DFT results

hydroxylated monoclinic HfO2(-111), with 2.3 terminal OH and 2.3 bridging OH per nm², surface Hf atom (bonded to 7 O; 1.8 Å below the adsorbate-free surface's top heavy atom) beside reacted EtCOOH (split into C3H5O2 (on Hf) and H (on O)), coverage 0.76 per nm² / r2SCAN on r2SCAN+rVV10 geometries (remark: other products may be lower) / initial-state Bader charge of Hf (no core hole): 2.67 e / QTAIM charge of Hf in the presence of the core hole, including the hole's charge: 2.81 e
amorphous HfO2 between Ru(0001) electrodes, Hf atom (bonded to 5 O at 2.09 to 2.21 Å and 1 Ru at 2.69 Å; 2.5 Å into the amorphous HfO2 from the electrode's outer plane) in a stack / r2SCAN (remark: one small model of the interface; the stack has a lower, rebuilt form) / ground-state atoms-in-molecules (AIM) charge on Hf: 2.48 e / electron gain Δn at the core-hole site (bands within ~1 eV of EF): 0.30
Hf at an Ru site in a-Ru50Ta50, mean of the per-site values / r2SCAN (remark: a learned potential made the glass) / QB(Hf): 1.25 e / Bader volume of Hf: 13.2 Å^3 / magnetic moment per Hf atom: 0.0 Bohr magnetons / separation of the hafnium atom from its closest neighbor: 2.58 Å
orthorhombic Hf0.5Zr0.5O2 slab between the (111) surfaces of two TiN electrodes, Hf atom (bonded to 5 O at 2.01 to 2.22 Å and 1 Ti at 3.46 Å; 2.8 Å into the orthorhombic Hf0.5Zr0.5O2 from the electrode's outer plane that the polarization points away from) in a stack / r2SCAN (remark: one small model of the interface; the stack's own moments are left out) / ground-state atoms-in-molecules (AIM) charge on Hf: 1.91 e / electron gain Δn at the core-hole site (bands within ~1 eV of EF): 0.67
ordered Hf0.5Zr0.5O2 in Pc, Va_O-Va_O pair, polar orthorhombic phase, Hf and Zr in alternate (001) planes, charge -2, on the O site with 2 Hf at 2.04 to 2.13 Å and 1 Zr at 2.17 Å and the O site with 2 Hf at 2.13 to 2.25 Å and 2 Zr at 2.13 to 2.26 Å, atom: Hf with 5 O at 2.09 to 2.31 Å, 1.9 Å from the defect / r2SCAN (remark: the vacancy's electrons may be shared out unevenly) / ground-state partial charge on hafnium from Bader analysis: 1.87 e / Δq_Bader(Hf) relative to the pristine bulk: -0.79 e
HfSiO4 in I41/amd, Sb_Hf, charge +1, atom: Hf with 8 O at 2.10 to 2.31 Å, 3.6 Å from the defect / r2SCAN / ground-state partial charge on hafnium from Bader analysis: 2.74 e / Δq_Bader(Hf) relative to the pristine bulk: 0.00 e
Mo(110)-(2×1)-O (θ = 1/2, 3-fold hollow sites), Hf atom (bonded to 4 O, and to 2 O of the surface) of intact adsorbed Hf(OMe)4, surface coverage 0.89 nm⁻² / r2SCAN on r2SCAN+rVV10 geometries / initial-state Bader charge of Hf (no core hole): 2.60 e / QTAIM charge of Hf in the presence of the core hole, including the hole's charge: 2.70 e / adsorbate Bader electron gain in the core-hole state (overstates charge transfer): 0.56
β-Si3N4, Va_N-Hf_Si pair, charge +1, on the N site with 3 Si at 1.73 Å, atom: Hf with 4 N at 1.98 to 2.67 Å, part of the defect / r2SCAN (remark: the vacancy's electrons may be shared out unevenly) / ground-state partial charge on hafnium from Bader analysis: 2.18 e
hydroxylated (111)-oriented slab of bixbyite In2O3 with 3.4 bridged OH groups per nm², Hf atom (in C9H24HfN3; bonded to 3 N, and to 2 O of the surface) of the adsorbed product of the step O-H* + Hf(NEtMe)4 → O-Hf(NEtMe)3* + HNEtMe, surface coverage 0.56 nm⁻² / r2SCAN on r2SCAN+rVV10 geometries (remark: the product may have lower forms) / initial-state Bader charge of Hf (no core hole): 2.43 e / QTAIM charge of Hf in the presence of the core hole, including the hole's charge: 2.48 e / adsorbate Bader electron gain in the core-hole state (overstates charge transfer): 0.39
hydroxylated α-Al2O3(0001) slab carrying 15.3 bridging OH groups per square nanometer of surface, Hf atom (in ClHf; bonded to Cl, and to 3 O of the surface) of the adsorbed product of the step O-H* + (O)2HfCl2* → (O)3HfCl* + HCl (earlier: HfCl4 binds at O-H and loses Cl as HCl, then the grafted group loses Cl as HCl to another O-H), surface coverage 0.73 nm⁻² / r2SCAN on r2SCAN+rVV10 geometries (remark: the product may have lower forms) / initial-state Bader charge of Hf (no core hole): 2.49 e / QTAIM charge of Hf in the presence of the core hole, including the hole's charge: 2.63 e / adsorbate Bader electron gain in the core-hole state (overstates charge transfer): 0.65
amorphous SiO2 after drying, with 1.4 free OH/nm² and exposed, strained Si centers, Hf atom (bonded to 4 I, and to O of the surface) of intact adsorbed HfI4, surface coverage 0.69 nm⁻² / r2SCAN on r2SCAN+rVV10 geometries (remark: one small patch, and a learned potential made the glass; the surface is metastable, as it has a lower form; at best metastable, as a reacted form is lower) / initial-state Bader charge of Hf (no core hole): 2.06 e / QTAIM charge of Hf in the presence of the core hole, including the hole's charge: 1.82 e / adsorbate Bader electron gain in the core-hole state (overstates charge transfer): 0.11
SiC in F-43m, Hf on Si's site at the extrinsic stacking fault on (111), charge 0 / r2SCAN / Q_Bader(Hf), site nearest the fault plane: 2.10 e / nearest-neighbor distance of Hf on the site nearest the fault plane: 2.092 Å / Bader charge on Hf in the bulk-like region far from the fault: 2.07 e / Hf nearest-neighbour distance far from the fault plane: 2.087 Å / relaxation volume far from the fault: 10.2 Å^3
silicon (100) surface (2×1) whose dimers each carry one hydrogen atom and one OH group, with all the groups on the same side of the row, Hf atom (bonded to 4 I, and to O of the surface) of intact adsorbed HfI4, surface coverage 0.85 nm⁻² / r2SCAN on r2SCAN+rVV10 geometries / initial-state Bader charge of Hf (no core hole): 2.08 e
amorphous HfO2 between W(110) electrodes, Hf atom (bonded to 4 O at 1.99 to 2.44 Å and 3 W at 2.92 to 3.69 Å; 2.7 Å into the amorphous HfO2 from the electrode's outer plane) in a stack / r2SCAN (remark: one small model of the interface; the stack has a lower, rebuilt form) / ground-state atoms-in-molecules (AIM) charge on Hf: 2.29 e / electron gain Δn at the core-hole site (bands within ~1 eV of EF): 0.62
bare InP(110), Hf atom (bonded to 4 Cl, and to P of the surface) of intact adsorbed HfCl4, coverage 0.68 per nm² / r2SCAN on r2SCAN+rVV10 geometries (remark: less sure, as electrons probably drifted into a level that the hole pulls down) / QTAIM charge of Hf in the presence of the core hole, including the hole's charge: 2.11 e / adsorbate Bader electron gain in the core-hole state (overstates charge transfer): 0.61
clean Ge(100)-p(2×2) with buckled dimers, Hf atom (in Cl3Hf; bonded to 3 Cl, and to 2 Ge of the surface) of the adsorbed product of the step HfCl4 → HfCl3* + Cl*, surface coverage 0.78 nm⁻² / r2SCAN on r2SCAN+rVV10 geometries (remark: the product may have lower forms; less sure, as electrons probably drifted into a level that the hole pulls down) / QTAIM charge of Hf in the presence of the core hole, including the hole's charge: 1.81 e / adsorbate Bader electron gain in the core-hole state (overstates charge transfer): 0.83